Relaxed structures from a DFT study of the reaction O-H* + InCp → O-In* + CpH (first ligand exchange) on hydroxylated α-Al2O3(0001), with 15.3 bridging OH per nm²

They can include metastable forms, forms that only their symmetry keeps from distorting, and reference structures, such as a clean host or a free molecule. Many lattices were held, and may come from another functional. Learned potentials proposed many of the starting structures, and made any amorphous part.

A slab (49 Al, 5 C, 26 H, 1 In and 84 O atoms), relaxed in r2SCAN+rVV10 with the first 35 atoms held:
165
Lattice="12.5758 0 0 -6.2879 10.891 0 0 0 25" pbc="T T F"
Al 0.001 0 6
Al 8.085 1.556 6
Al 3.594 3.112 6
Al -0.897 4.668 6
Al 7.187 6.224 6
Al 2.696 7.78 6
Al -1.796 9.335 6
O 11.002 0.59 6.137
O 1.299 1.069 6.137
O 3.871 1.453 6.137
O 6.511 2.146 6.137
O 9.383 2.625 6.137
O -0.621 3.009 6.137
O 2.019 3.702 6.137
O 4.892 4.181 6.137
O 7.464 4.565 6.137
O -2.472 5.258 6.137
O 0.401 5.737 6.137
O 2.972 6.121 6.137
O 5.612 6.814 6.137
O -4.091 7.293 6.137
O -1.519 7.677 6.137
O 1.121 8.369 6.137
O 3.994 8.848 6.137
O 6.565 9.233 6.137
O -3.37 9.925 6.137
O -0.498 10.404 6.137
O 2.074 10.788 6.137
Al 5.39 1.038 7.002
Al 0.899 2.594 7.002
Al 8.984 4.149 7.002
Al 4.492 5.705 7.002
Al 0.001 7.261 7.002
Al -4.49 8.817 7.002
Al 3.594 10.373 7.002
Al 2.695 0.52 7.279
Al 10.78 2.075 7.279
Al 6.288 3.631 7.278
Al 1.798 5.187 7.279
Al -2.695 6.741 7.277
Al 5.39 8.299 7.279
Al 0.9 9.855 7.278
O 4.279 0.065 8.282
O 6.788 0.556 8.279
O 9.6 0.933 8.276
O -0.214 1.626 8.279
O 2.297 2.116 8.276
O 5.107 2.486 8.278
O 7.868 3.176 8.279
O 10.379 3.671 8.275
O 0.615 4.048 8.279
O 3.377 4.734 8.278
O 5.888 5.226 8.273
O 8.698 5.599 8.276
O -1.115 6.291 8.279
O 1.397 6.784 8.277
O 4.207 7.155 8.275
O 6.971 7.848 8.276
O -3.092 8.337 8.277
O -0.284 8.711 8.28
O 2.48 9.402 8.279
O 4.994 9.897 8.276
O -4.771 10.269 8.276
Al -0.901 4.667 9.149
Al 7.184 6.222 9.146
Al 2.697 7.779 9.149
Al -1.797 9.332 9.147
Al 0.006 0.005 9.151
Al 8.088 1.554 9.15
Al 3.594 3.111 9.151
Al 5.388 1.035 9.609
Al 0.898 2.6 9.612
Al 8.975 4.148 9.607
Al 4.488 5.704 9.606
Al -0.002 7.263 9.602
Al -4.494 8.82 9.603
Al 3.601 10.377 9.605
O 8.368 0.123 10.456
O 11.191 0.484 10.464
O 1.117 0.968 10.463
O 3.869 1.673 10.462
O 6.695 2.026 10.467
O 9.194 2.52 10.464
O -0.624 3.24 10.459
O 2.203 3.595 10.465
O 4.706 4.072 10.458
O 7.453 4.786 10.456
O -2.293 5.145 10.459
O 0.205 5.646 10.47
O 2.972 6.346 10.461
O 5.798 6.704 10.453
O 8.289 7.185 10.452
O -1.522 7.893 10.472
O 1.308 8.259 10.464
O 3.818 8.744 10.455
O 6.571 9.465 10.457
O -3.18 9.813 10.46
O -0.676 10.288 10.474
Al 2.7 0.516 11.391
Al 10.781 2.08 11.391
Al 6.286 3.624 11.386
Al 1.792 5.201 11.403
Al -2.731 6.727 11.372
Al 5.411 8.309 11.383
Al 0.924 9.851 11.365
Al -0.017 0.031 11.721
Al 8.062 1.574 11.72
Al 3.569 3.133 11.714
Al -0.92 4.695 11.714
Al 7.142 6.239 11.715
Al 2.728 7.793 11.716
Al -1.815 9.344 11.708
O 4.261 7.324 12.536
O 6.945 0.413 12.607
H 4.825 0.598 12.648
O 9.603 1.105 12.568
O -0.42 1.553 12.62
O 2.452 2 12.606
H 0.33 2.174 12.644
O 5.109 2.648 12.561
O 7.651 3.09 12.624
O -2.042 3.564 12.605
H 8.403 3.709 12.65
O 0.62 4.249 12.559
O 3.178 4.664 12.607
O 6.02 5.106 12.598
H 3.936 5.277 12.618
O 8.675 5.757 12.551
O -1.397 6.193 12.639
O 1.63 6.681 12.65
O 6.773 7.771 12.613
O -2.966 8.227 12.577
H 7.537 8.374 12.63
O -0.27 8.814 12.601
O 2.281 9.315 12.606
O 5.143 9.789 12.594
H 3.034 9.933 12.646
O -4.764 10.444 12.565
O -2.204 10.858 12.627
H -0.801 6.948 12.701
H 0.832 7.214 12.755
H 7.37 0.142 13.426
H -1.659 3.299 13.448
H 6.391 4.844 13.445
H 5.501 9.501 13.438
H 9.773 1.363 13.476
H 2.828 1.742 13.453
H 5.281 2.905 13.468
H 0.79 4.541 13.461
H 8.865 5.972 13.464
H 4.408 7.475 13.471
H -2.689 7.987 13.464
H -0.154 9.209 13.471
H -4.608 10.705 13.473
H -0.553 5.421 14.839
H 0.834 3.095 15.035
In 2.648 5.828 15.297
C 0.131 5.139 15.632
C 0.858 3.921 15.738
C 0.398 5.9 16.799
C 1.562 3.942 16.968
H -0.021 6.872 17.027
H 2.196 3.152 17.348
C 1.271 5.157 17.621
H 1.665 5.473 18.577

A slab (49 Al, 5 C, 26 H, 1 In and 84 O atoms), relaxed in r2SCAN+rVV10 with the first 35 atoms held:
165
Lattice="12.5758 0 0 -6.2879 10.891 0 0 0 25" pbc="T T F"
Al 0.001 0 6
Al 8.085 1.556 6
Al 3.594 3.112 6
Al -0.897 4.668 6
Al 7.187 6.224 6
Al 2.696 7.78 6
Al -1.796 9.335 6
O 11.002 0.59 6.137
O 1.299 1.069 6.137
O 3.871 1.453 6.137
O 6.511 2.146 6.137
O 9.383 2.625 6.137
O -0.621 3.009 6.137
O 2.019 3.702 6.137
O 4.892 4.181 6.137
O 7.464 4.565 6.137
O -2.472 5.258 6.137
O 0.401 5.737 6.137
O 2.972 6.121 6.137
O 5.612 6.814 6.137
O -4.091 7.293 6.137
O -1.519 7.677 6.137
O 1.121 8.369 6.137
O 3.994 8.848 6.137
O 6.565 9.233 6.137
O -3.37 9.925 6.137
O -0.498 10.404 6.137
O 2.074 10.788 6.137
Al 5.39 1.038 7.002
Al 0.899 2.594 7.002
Al 8.984 4.149 7.002
Al 4.492 5.705 7.002
Al 0.001 7.261 7.002
Al -4.49 8.817 7.002
Al 3.594 10.373 7.002
Al 2.696 0.519 7.279
Al 10.78 2.074 7.279
Al 6.289 3.63 7.278
Al 1.797 5.189 7.28
Al -2.694 6.742 7.277
Al 5.389 8.299 7.28
Al 0.9 9.853 7.279
O 4.275 0.066 8.277
O 6.787 0.559 8.274
O 9.599 0.932 8.277
O -0.214 1.623 8.278
O 2.296 2.118 8.28
O 5.106 2.488 8.276
O 7.869 3.178 8.279
O 10.381 3.67 8.274
O 0.618 4.042 8.276
O 3.377 4.735 8.28
O 5.888 5.226 8.277
O 8.699 5.599 8.275
O -1.115 6.29 8.274
O 1.401 6.783 8.28
O 4.209 7.155 8.279
O 6.97 7.845 8.279
O -3.095 8.337 8.275
O -0.283 8.711 8.273
O 2.481 9.402 8.28
O 4.991 9.894 8.276
O -4.774 10.267 8.276
Al 0.001 0.001 9.147
Al 8.087 1.552 9.149
Al 3.594 3.114 9.147
Al -0.895 4.667 9.142
Al 7.188 6.221 9.147
Al -1.794 9.332 9.145
Al 2.699 7.781 9.164
Al 5.388 1.036 9.603
Al 0.901 2.599 9.613
Al 8.979 4.148 9.605
Al 4.486 5.705 9.604
Al 0.001 7.258 9.606
Al -4.495 8.816 9.605
Al 3.59 10.37 9.609
O 0.21 5.622 10.448
O 8.359 0.123 10.458
O 11.187 0.476 10.463
O 1.113 0.963 10.461
O 3.862 1.67 10.453
O 6.697 2.031 10.458
O 9.195 2.518 10.462
O -0.623 3.227 10.458
O 2.201 3.6 10.488
O 4.704 4.068 10.459
O 7.459 4.79 10.459
O -2.292 5.139 10.459
O 2.985 6.345 10.472
O 5.789 6.701 10.469
O 8.298 7.184 10.46
O -1.52 7.901 10.453
O 1.301 8.263 10.456
O 3.8 8.745 10.473
O 6.562 9.457 10.456
O -3.187 9.807 10.462
O -0.687 10.3 10.457
Al 2.694 0.505 11.383
Al 10.779 2.07 11.382
Al 6.293 3.622 11.377
Al 1.786 5.225 11.421
Al -2.686 6.736 11.379
Al 5.384 8.299 11.371
Al 0.898 9.854 11.377
Al 12.555 0.024 11.713
Al 8.064 1.577 11.718
Al 3.569 3.095 11.702
Al -0.915 4.672 11.698
Al 7.167 6.245 11.712
Al -1.817 9.348 11.711
Al 2.622 7.769 11.751
O 5.12 2.638 12.544
H 4.109 5.146 12.521
O 6.94 0.445 12.607
H 4.822 0.593 12.638
O 9.605 1.096 12.558
O -0.424 1.54 12.622
O 2.447 1.989 12.608
O 7.655 3.101 12.618
O -2.037 3.55 12.609
O 0.619 4.209 12.596
O 3.272 4.644 12.628
O 6.016 5.115 12.583
O 8.704 5.767 12.569
O -1.301 6.206 12.59
O 1.588 6.616 12.641
H -0.512 6.783 12.604
O 4.203 7.373 12.642
O 6.763 7.765 12.613
O -2.932 8.21 12.608
H 7.517 8.38 12.633
O -0.277 8.891 12.565
O 2.263 9.326 12.627
O 5.159 9.778 12.62
H 3.019 9.939 12.63
O -4.768 10.427 12.559
O -2.221 10.869 12.619
H 0.325 2.161 12.664
H 8.406 3.721 12.655
H 7.357 0.148 13.422
H 2.833 1.703 13.441
H -1.619 3.242 13.418
H 6.351 4.86 13.447
H -2.502 7.914 13.416
H 4.358 7.918 13.42
H 5.623 9.504 13.418
H 9.783 1.332 13.469
H 5.303 2.845 13.461
H 0.615 4.619 13.467
H 8.842 6.063 13.471
H -0.137 9.216 13.455
H -4.593 10.676 13.467
In 2.668 6.071 14.441
H 0.042 7.408 14.734
H -1.482 5.235 14.879
C -0.545 7.164 15.634
H -1.434 7.814 15.593
C -0.902 5.712 15.659
C -0.388 5.157 16.778
C 0.233 7.357 16.895
H -0.477 4.118 17.073
H 0.669 8.299 17.202
C 0.314 6.178 17.545
H 0.836 5.998 18.478

A slab (49 Al, 5 C, 26 H, 1 In and 84 O atoms), relaxed in r2SCAN+rVV10 with the first 35 atoms held:
165
Lattice="12.5758 0 0 -6.2879 10.891 0 0 0 25" pbc="T T F"
Al 0.001 0 6
Al 8.085 1.556 6
Al 3.594 3.112 6
Al -0.897 4.668 6
Al 7.187 6.224 6
Al 2.696 7.78 6
Al -1.796 9.335 6
O 11.002 0.59 6.137
O 1.299 1.069 6.137
O 3.871 1.453 6.137
O 6.511 2.146 6.137
O 9.383 2.625 6.137
O -0.621 3.009 6.137
O 2.019 3.702 6.137
O 4.892 4.181 6.137
O 7.464 4.565 6.137
O -2.472 5.258 6.137
O 0.401 5.737 6.137
O 2.972 6.121 6.137
O 5.612 6.814 6.137
O -4.091 7.293 6.137
O -1.519 7.677 6.137
O 1.121 8.369 6.137
O 3.994 8.848 6.137
O 6.565 9.233 6.137
O -3.37 9.925 6.137
O -0.498 10.404 6.137
O 2.074 10.789 6.137
Al 5.391 1.038 7.002
Al 0.899 2.594 7.002
Al 8.984 4.149 7.002
Al 4.492 5.705 7.002
Al 0.001 7.261 7.002
Al -4.491 8.817 7.002
Al 3.594 10.373 7.002
Al 2.696 0.519 7.279
Al 10.781 2.074 7.279
Al 6.288 3.632 7.279
Al 1.798 5.186 7.277
Al -2.695 6.742 7.278
Al 5.391 8.298 7.279
Al 0.898 9.855 7.278
O 4.276 0.067 8.277
O 6.787 0.561 8.278
O 9.597 0.931 8.278
O -0.212 1.619 8.279
O 2.299 2.115 8.277
O 5.106 2.489 8.277
O 7.869 3.179 8.278
O 10.382 3.669 8.272
O 0.618 4.042 8.276
O 3.375 4.737 8.28
O 5.888 5.228 8.275
O 8.701 5.599 8.276
O -1.112 6.288 8.275
O 1.397 6.784 8.276
O 4.206 7.157 8.277
O 6.973 7.845 8.279
O -3.091 8.336 8.275
O -0.285 8.711 8.278
O 2.477 9.405 8.28
O 4.991 9.894 8.275
O -4.771 10.265 8.276
Al -0.896 4.663 9.141
Al 2.695 7.783 9.146
Al -6.283 10.885 9.149
Al 8.084 1.559 9.151
Al 3.596 3.114 9.153
Al 7.187 6.222 9.154
Al -1.798 9.337 9.152
Al 5.39 1.043 9.606
Al 0.905 2.585 9.608
Al 8.978 4.149 9.604
Al 4.488 5.712 9.608
Al -0.001 7.261 9.601
Al -4.49 8.811 9.608
Al 3.59 10.378 9.607
O 8.355 0.135 10.463
O 11.192 0.473 10.461
O 1.122 0.957 10.465
O 3.874 1.67 10.462
O 6.693 2.047 10.467
O 9.205 2.518 10.454
O -0.62 3.22 10.454
O 2.208 3.583 10.469
O 4.698 4.082 10.46
O 7.463 4.799 10.452
O -2.284 5.132 10.458
O 0.211 5.625 10.457
O 2.962 6.354 10.464
O 5.797 6.709 10.461
O 8.304 7.183 10.465
O -1.517 7.879 10.463
O 1.299 8.269 10.462
O 3.807 8.746 10.457
O 6.567 9.455 10.457
O -3.179 9.796 10.463
O -0.693 10.299 10.461
Al 2.714 0.504 11.384
Al 10.785 2.054 11.384
Al 6.29 3.664 11.393
Al 1.793 5.184 11.366
Al -2.69 6.717 11.387
Al 5.394 8.298 11.387
Al 0.889 9.884 11.378
Al -0.007 0.013 11.718
Al 8.077 1.605 11.716
Al 3.598 3.119 11.725
Al -0.922 4.642 11.7
Al 7.173 6.254 11.728
Al 2.677 7.827 11.706
Al -1.807 9.301 11.722
O 6.872 0.53 12.593
O 9.599 1.089 12.56
O -0.415 1.531 12.621
O 2.484 1.988 12.62
O 5.133 2.796 12.631
O 7.678 3.125 12.6
O 10.535 3.527 12.6
H 8.42 3.754 12.637
O 0.633 4.22 12.557
O 3.171 4.683 12.599
O 6.022 5.15 12.576
H 3.938 5.29 12.601
O 8.715 5.752 12.558
O -1.317 6.153 12.631
H -0.485 6.646 12.606
O 1.489 6.724 12.589
O 4.198 7.335 12.565
O 6.765 7.775 12.622
O -2.923 8.179 12.609
H 7.509 8.403 12.648
O -0.255 9.017 12.618
O 2.266 9.356 12.599
O 5.143 9.781 12.596
H 3.02 9.973 12.636
O -4.755 10.428 12.561
O -2.23 10.821 12.624
H 4.907 0.39 12.673
H 0.336 2.149 12.653
H 5.553 1.967 12.883
H 0.177 8.216 12.928
H 7.141 0.146 13.435
H 2.895 1.702 13.442
H -1.658 3.255 13.439
H 6.264 4.783 13.431
H 5.511 9.502 13.439
H 9.762 1.335 13.472
H 0.76 4.471 13.476
H 8.874 5.987 13.473
H 1.824 6.444 13.451
H 4.372 7.55 13.483
H -2.547 7.938 13.46
H -4.585 10.675 13.471
H 0.107 5.841 14.887
H 2.234 7.497 15.13
In 3.076 4.229 15.391
C 0.878 5.789 15.65
C 1.99 6.664 15.78
C 0.851 4.952 16.795
H 0.108 4.195 17.007
C 2.642 6.356 17
H 3.514 6.864 17.394
C 1.932 5.31 17.627
H 2.181 4.852 18.575

A slab (49 Al, 5 C, 26 H, 1 In and 84 O atoms), relaxed in r2SCAN+rVV10 with the first 35 atoms held:
165
Lattice="12.5758 0 0 -6.2879 10.891 0 0 0 25" pbc="T T F"
Al 0.001 0 6
Al 8.085 1.556 6
Al 3.594 3.112 6
Al -0.897 4.668 6
Al 7.187 6.224 6
Al 2.696 7.78 6
Al -1.796 9.335 6
O 11.002 0.59 6.137
O 1.299 1.069 6.137
O 3.871 1.453 6.137
O 6.511 2.146 6.137
O 9.383 2.625 6.137
O -0.621 3.009 6.137
O 2.019 3.702 6.137
O 4.892 4.181 6.137
O 7.464 4.565 6.137
O -2.472 5.258 6.137
O 0.401 5.737 6.137
O 2.972 6.121 6.137
O 5.612 6.814 6.137
O -4.091 7.293 6.137
O -1.519 7.677 6.137
O 1.121 8.369 6.137
O 3.994 8.848 6.137
O 6.565 9.233 6.137
O -3.37 9.925 6.137
O -0.498 10.404 6.137
O 2.074 10.789 6.137
Al 5.391 1.038 7.002
Al 0.899 2.594 7.002
Al 8.984 4.149 7.002
Al 4.492 5.705 7.002
Al 0.001 7.261 7.002
Al -4.491 8.817 7.002
Al 3.594 10.373 7.002
Al 2.696 0.519 7.279
Al 10.781 2.074 7.279
Al 6.288 3.632 7.279
Al 1.798 5.186 7.277
Al -2.695 6.742 7.278
Al 5.391 8.298 7.279
Al 0.898 9.855 7.278
O 4.276 0.067 8.277
O 6.787 0.561 8.278
O 9.597 0.931 8.278
O -0.213 1.619 8.279
O 2.299 2.115 8.277
O 5.106 2.489 8.277
O 7.869 3.179 8.278
O 10.382 3.669 8.272
O 0.618 4.042 8.277
O 3.375 4.738 8.279
O 5.888 5.229 8.276
O 8.702 5.599 8.276
O -1.112 6.288 8.276
O 1.397 6.784 8.276
O 4.206 7.157 8.277
O 6.973 7.845 8.279
O -3.091 8.336 8.276
O -0.285 8.711 8.278
O 2.477 9.405 8.279
O 4.991 9.894 8.275
O -4.771 10.265 8.276
Al -0.896 4.662 9.142
Al 2.694 7.783 9.145
Al -6.283 10.885 9.149
Al 8.084 1.559 9.151
Al 3.596 3.114 9.153
Al 7.188 6.222 9.154
Al -1.798 9.337 9.152
Al 5.39 1.043 9.606
Al 0.905 2.585 9.608
Al 8.978 4.149 9.604
Al 4.488 5.713 9.607
Al -0.001 7.261 9.601
Al -4.49 8.811 9.608
Al 3.59 10.379 9.606
O 8.354 0.135 10.463
O 11.192 0.472 10.462
O 1.123 0.957 10.464
O 3.874 1.67 10.462
O 6.693 2.047 10.467
O 9.206 2.518 10.455
O -0.619 3.221 10.455
O 2.208 3.583 10.467
O 4.698 4.082 10.46
O 7.463 4.799 10.453
O -2.284 5.131 10.459
O 0.211 5.626 10.457
O 2.962 6.354 10.462
O 5.797 6.709 10.462
O 8.304 7.184 10.466
O -1.517 7.879 10.464
O 1.299 8.269 10.462
O 3.807 8.747 10.457
O 6.567 9.455 10.457
O -3.179 9.796 10.463
O -0.693 10.3 10.462
Al 2.714 0.504 11.385
Al 10.786 2.054 11.385
Al 6.29 3.665 11.393
Al 1.794 5.185 11.365
Al -2.69 6.716 11.387
Al 5.393 8.299 11.386
Al 0.889 9.884 11.378
Al -0.007 0.013 11.717
Al 8.077 1.605 11.716
Al 3.598 3.119 11.723
Al -0.922 4.642 11.703
Al 7.173 6.254 11.729
Al 2.676 7.828 11.705
Al -1.808 9.301 11.723
O 6.872 0.53 12.594
O 9.599 1.088 12.56
O -0.415 1.531 12.621
O 2.483 1.99 12.619
O 5.132 2.795 12.63
O 7.678 3.126 12.6
O 10.535 3.527 12.601
H 8.421 3.754 12.637
O 0.635 4.22 12.556
O 3.173 4.685 12.595
O 6.022 5.15 12.579
H 3.94 5.292 12.589
O 8.714 5.752 12.559
O -1.317 6.153 12.632
H -0.484 6.644 12.61
O 1.491 6.724 12.589
O 4.197 7.335 12.562
O 6.765 7.775 12.623
O -2.922 8.179 12.61
H 7.509 8.402 12.648
O -0.255 9.018 12.619
O 2.266 9.357 12.599
O 5.144 9.78 12.597
H 3.019 9.973 12.636
O -4.754 10.428 12.562
O -2.231 10.821 12.625
H 4.906 0.39 12.676
H 0.337 2.148 12.651
H 5.552 1.966 12.881
H 0.175 8.216 12.928
H 7.142 0.145 13.435
H 2.888 1.709 13.446
H -1.662 3.258 13.443
H 6.271 4.78 13.431
H 5.515 9.5 13.439
H 9.761 1.331 13.472
H 0.775 4.462 13.476
H 8.87 5.994 13.473
H 1.829 6.447 13.451
H 4.365 7.554 13.48
H -2.544 7.937 13.46
H -4.585 10.679 13.471
H 0.181 5.822 14.888
H 2.227 7.567 15.153
In 3.23 4.339 15.386
C 0.952 5.792 15.65
C 2.021 6.717 15.795
C 0.964 4.935 16.781
H 0.263 4.134 16.976
C 2.679 6.427 17.017
H 3.52 6.972 17.425
C 2.022 5.336 17.624
H 2.292 4.877 18.566

A slab (49 Al, 5 C, 26 H, 1 In and 84 O atoms), relaxed in r2SCAN+rVV10 with the first 35 atoms held:
165
Lattice="12.5758 0 0 -6.2879 10.891 0 0 0 25" pbc="T T F"
Al 0.001 0 6
Al 8.085 1.556 6
Al 3.594 3.112 6
Al -0.897 4.668 6
Al 7.187 6.224 6
Al 2.696 7.78 6
Al -1.796 9.335 6
O 11.002 0.59 6.137
O 1.299 1.069 6.137
O 3.871 1.453 6.137
O 6.511 2.146 6.137
O 9.383 2.625 6.137
O -0.621 3.009 6.137
O 2.019 3.702 6.137
O 4.892 4.181 6.137
O 7.464 4.565 6.137
O -2.472 5.258 6.137
O 0.401 5.737 6.137
O 2.972 6.121 6.137
O 5.612 6.814 6.137
O -4.091 7.293 6.137
O -1.519 7.677 6.137
O 1.121 8.369 6.137
O 3.994 8.848 6.137
O 6.565 9.233 6.137
O -3.37 9.925 6.137
O -0.498 10.404 6.137
O 2.074 10.789 6.137
Al 5.391 1.038 7.002
Al 0.899 2.594 7.002
Al 8.984 4.149 7.002
Al 4.492 5.705 7.002
Al 0.001 7.261 7.002
Al -4.491 8.817 7.002
Al 3.594 10.373 7.002
Al 2.695 0.519 7.279
Al 10.78 2.075 7.279
Al 6.289 3.631 7.278
Al 1.797 5.187 7.277
Al -2.694 6.743 7.278
Al 5.39 8.299 7.279
Al 0.899 9.854 7.278
O 4.276 0.067 8.279
O 6.788 0.559 8.276
O 9.599 0.932 8.278
O -0.215 1.622 8.279
O 2.296 2.115 8.276
O 5.108 2.488 8.277
O 7.869 3.178 8.279
O 10.38 3.671 8.276
O 0.616 4.043 8.276
O 3.378 4.733 8.278
O 5.889 5.226 8.277
O 8.7 5.599 8.277
O -1.115 6.291 8.276
O 1.398 6.783 8.274
O 4.209 7.155 8.276
O 6.971 7.846 8.279
O -3.094 8.338 8.276
O -0.284 8.712 8.276
O 2.48 9.402 8.277
O 4.991 9.894 8.277
O -4.774 10.267 8.277
Al 3.595 3.11 9.145
Al -0.898 4.667 9.147
Al 2.696 7.779 9.146
Al -1.796 9.334 9.15
Al 8.086 1.554 9.151
Al 7.188 6.222 9.151
Al -6.287 10.89 9.15
Al 5.389 1.037 9.607
Al 0.895 2.594 9.607
Al 8.98 4.15 9.607
Al 4.49 5.706 9.604
Al -0.003 7.264 9.604
Al -4.494 8.817 9.608
Al 3.591 10.373 9.608
O 8.36 0.121 10.461
O 11.187 0.478 10.464
O 1.112 0.965 10.463
O 3.867 1.678 10.456
O 6.697 2.033 10.462
O 9.197 2.519 10.463
O -0.623 3.233 10.459
O 2.204 3.591 10.467
O 4.704 4.075 10.463
O 7.461 4.789 10.461
O -2.289 5.145 10.463
O 0.209 5.63 10.452
O 2.97 6.343 10.453
O 5.797 6.7 10.464
O 8.297 7.186 10.463
O -1.522 7.901 10.459
O 1.307 8.261 10.456
O 3.808 8.741 10.462
O 6.564 9.457 10.46
O -3.186 9.813 10.463
O -0.685 10.298 10.462
Al 2.695 0.517 11.382
Al 10.781 2.073 11.385
Al 6.292 3.628 11.385
Al 1.788 5.19 11.372
Al -2.694 6.74 11.385
Al 5.393 8.296 11.385
Al 0.899 9.851 11.385
Al 12.554 0.02 11.719
Al 8.064 1.575 11.719
Al 3.577 3.127 11.708
Al -0.921 4.686 11.713
Al 7.164 6.242 11.72
Al 2.675 7.799 11.711
Al -1.819 9.355 11.718
O 6.938 0.442 12.603
H 4.825 0.599 12.639
O 9.605 1.1 12.563
O -0.424 1.541 12.624
O 2.456 2.005 12.613
O 5.116 2.654 12.555
O 7.661 3.096 12.623
O -2.041 3.555 12.607
H 8.415 3.712 12.648
O 0.625 4.217 12.564
O 3.185 4.668 12.615
O 6.037 5.109 12.607
H 3.935 5.294 12.599
O 8.707 5.766 12.563
O -1.316 6.21 12.621
O 1.534 6.669 12.563
H -0.566 6.832 12.621
O 4.214 7.316 12.559
O 6.762 7.764 12.623
O -2.943 8.221 12.603
H 7.516 8.379 12.647
O -0.278 8.879 12.562
O 2.27 9.314 12.626
O 5.14 9.776 12.603
O -4.767 10.44 12.563
O -2.221 10.879 12.619
H 0.33 2.157 12.653
H 3.024 9.93 12.651
H 7.321 0.161 13.438
H 2.869 1.699 13.427
H -1.639 3.268 13.432
H 6.426 4.819 13.438
H 1.847 6.419 13.438
H -2.555 7.942 13.437
H 5.527 9.491 13.435
H 9.773 1.355 13.471
H 5.294 2.869 13.472
H 0.754 4.51 13.47
H 8.874 6.018 13.472
H 4.383 7.546 13.473
H -0.111 9.124 13.474
H -4.602 10.697 13.471
H 0.207 5.911 14.876
H 2.33 7.569 15.06
In 3.148 4.333 15.376
C 0.982 5.875 15.635
C 2.092 6.758 15.74
C 0.969 5.06 16.798
H 0.23 4.305 17.031
C 2.753 6.48 16.963
H 3.627 6.996 17.339
C 2.054 5.442 17.616
H 2.314 5.003 18.569

A slab (49 Al, 5 C, 26 H, 1 In and 84 O atoms), relaxed in r2SCAN+rVV10 with the first 35 atoms held:
165
Lattice="12.5758 0 0 -6.2879 10.891 0 0 0 25" pbc="T T F"
Al 0.001 0 6
Al 8.085 1.556 6
Al 3.594 3.112 6
Al -0.897 4.668 6
Al 7.187 6.224 6
Al 2.696 7.78 6
Al -1.796 9.335 6
O 11.002 0.59 6.137
O 1.299 1.069 6.137
O 3.871 1.453 6.137
O 6.511 2.146 6.137
O 9.383 2.625 6.137
O -0.621 3.009 6.137
O 2.019 3.702 6.137
O 4.892 4.181 6.137
O 7.464 4.565 6.137
O -2.472 5.258 6.137
O 0.401 5.737 6.137
O 2.972 6.121 6.137
O 5.612 6.814 6.137
O -4.091 7.293 6.137
O -1.519 7.677 6.137
O 1.121 8.369 6.137
O 3.994 8.848 6.137
O 6.565 9.233 6.137
O -3.37 9.925 6.137
O -0.498 10.404 6.137
O 2.074 10.788 6.137
Al 5.39 1.038 7.002
Al 0.899 2.594 7.002
Al 8.984 4.149 7.002
Al 4.492 5.705 7.002
Al 0.001 7.261 7.002
Al -4.49 8.817 7.002
Al 3.594 10.373 7.002
Al 2.695 0.519 7.279
Al 10.78 2.075 7.279
Al 6.289 3.631 7.279
Al 1.797 5.187 7.278
Al -2.694 6.743 7.278
Al 5.391 8.299 7.279
Al 0.899 9.855 7.278
O 4.276 0.067 8.28
O 6.788 0.559 8.277
O 9.599 0.932 8.278
O -0.215 1.622 8.279
O 2.296 2.115 8.277
O 5.108 2.488 8.277
O 7.869 3.178 8.279
O 10.381 3.671 8.276
O 0.616 4.043 8.277
O 3.378 4.733 8.278
O 5.889 5.226 8.277
O 8.7 5.599 8.277
O -1.115 6.291 8.277
O 1.398 6.782 8.274
O 4.209 7.155 8.276
O 6.971 7.846 8.28
O -3.094 8.338 8.277
O -0.284 8.712 8.276
O 2.48 9.402 8.277
O 4.991 9.894 8.277
O -4.774 10.267 8.278
Al 3.595 3.11 9.147
Al -0.898 4.667 9.147
Al 2.696 7.779 9.146
Al 8.086 1.554 9.151
Al 7.188 6.222 9.151
Al -1.796 9.334 9.15
Al -6.286 10.89 9.151
Al 5.389 1.037 9.607
Al 0.895 2.594 9.608
Al 8.98 4.15 9.608
Al 4.49 5.706 9.605
Al -0.003 7.264 9.604
Al -4.494 8.817 9.608
Al 3.591 10.373 9.608
O 8.36 0.121 10.461
O 11.187 0.477 10.465
O 1.112 0.965 10.464
O 3.867 1.678 10.458
O 6.696 2.033 10.464
O 9.197 2.519 10.463
O -0.623 3.233 10.46
O 2.203 3.591 10.468
O 4.704 4.076 10.464
O 7.461 4.789 10.461
O -2.289 5.145 10.463
O 0.209 5.629 10.452
O 2.97 6.343 10.453
O 5.797 6.7 10.464
O 8.298 7.187 10.463
O -1.521 7.901 10.46
O 1.307 8.262 10.455
O 3.808 8.742 10.462
O 6.564 9.457 10.461
O -3.186 9.813 10.464
O -0.685 10.298 10.463
Al 2.696 0.518 11.383
Al 10.781 2.072 11.386
Al 6.292 3.629 11.386
Al 1.788 5.19 11.373
Al -2.694 6.74 11.385
Al 5.393 8.296 11.385
Al 0.899 9.851 11.386
Al 12.554 0.02 11.72
Al 8.064 1.575 11.719
Al 3.576 3.129 11.711
Al -0.921 4.685 11.713
Al 7.166 6.243 11.72
Al 2.674 7.799 11.709
Al -1.819 9.355 11.719
O 6.938 0.442 12.603
H 4.826 0.598 12.64
O 9.605 1.099 12.564
O -0.424 1.541 12.625
O 2.456 2.005 12.615
O 5.115 2.656 12.559
O 7.661 3.096 12.624
O -2.042 3.555 12.606
H 8.415 3.712 12.648
O 0.623 4.217 12.565
O 3.182 4.669 12.617
O 6.04 5.11 12.606
H 3.932 5.295 12.6
O 8.708 5.767 12.564
O -1.315 6.21 12.62
O 1.532 6.67 12.56
H -0.565 6.832 12.618
O 4.213 7.316 12.559
O 6.762 7.764 12.624
O -2.943 8.221 12.604
H 7.517 8.379 12.647
O -0.278 8.88 12.564
O 2.27 9.314 12.627
O 5.142 9.775 12.605
O -4.767 10.44 12.565
O -2.22 10.878 12.621
H 0.328 2.158 12.653
H 3.024 9.93 12.651
H 7.321 0.162 13.439
H 2.87 1.698 13.427
H -1.644 3.271 13.434
H 6.428 4.822 13.437
H 1.838 6.427 13.44
H -2.551 7.941 13.437
H 5.534 9.489 13.435
H 9.772 1.357 13.471
H 5.293 2.878 13.474
H 0.75 4.511 13.471
H 8.873 6.023 13.472
H 4.376 7.555 13.473
H -0.113 9.126 13.475
H -4.603 10.7 13.472
H 0.166 5.931 14.846
H 2.239 7.646 15.041
In 3.135 4.442 15.421
C 0.924 5.927 15.622
C 2.009 6.84 15.731
C 0.915 5.125 16.793
H 0.197 4.347 17.02
C 2.656 6.596 16.969
H 3.508 7.141 17.353
C 1.976 5.546 17.623
H 2.234 5.124 18.585
